Calculated properties

| formula | system | theory | remark | result |
|---|---|---|---|---|
| isolated Co⁰–Pb⁰ atom pair | lowest electronic state found, relative to the separate atoms | scalar-relativistic PBE0 | not checked against measurements | energy relative to the separated atoms at R = 0.35 Å 7857.3 eV; energy relative to the separated atoms at R = 0.4 Å 5369.9 eV; energy relative to the separated atoms at R = 0.45 Å 3798.5 eV; energy relative to the separated atoms at R = 0.5 Å 2744.5 eV; energy relative to the separated atoms at R = 0.6 Å 1462.3 eV; energy relative to the separated atoms at R = 0.7 Å 814.5 eV |
| isolated B⁰–In⁰ atom pair | lowest electronic state found, relative to the separate atoms | scalar-relativistic r2SCAN | not checked against measurements | energy relative to the separated atoms at R = 0.9 Å 68.74 eV; energy relative to the separated atoms at R = 1 Å 44.28 eV; energy relative to the separated atoms at R = 1.1 Å 29.02 eV; energy relative to the separated atoms at R = 1.2 Å 19.01 eV; energy relative to the separated atoms at R = 1.3 Å 12.20 eV; energy relative to the separated atoms at R = 1.4 Å 7.475 eV |